Computed values

At the optB88-vdW level, orthorhombic WIrRh₂ (space group Cmcm, no. 63) (remark: doubtful: it includes the strain energy of another functional's geometry) shows a formation energy referenced to the P63/mmc phases of WIr₃ and WRh₃ of -2.006 meV atom⁻¹.